## polar orthorhombic (Pca21) Hf0.25Zr0.75O2 with Mg on 6.25% of the cation sites and compensating vacancies on 3.12% of the O sites, stress-free, one quasi-random Zr23Hf7Mg2O62 cell, single domain, axis 1 the long one and 3 along the polarization as counted from fluorite
HSE06 results
remark: not checked against measurements
piezoelectric modulus d33: -0.5 pm/V
piezoelectric modulus d31: -1.9 pm/V
piezoelectric modulus d32: -2.1 pm/V
piezoelectric modulus d15: -1.0 pm/V
piezoelectric modulus d24: 8.0 pm/V
d33,f (clamped film, along c): -1.67 pm/V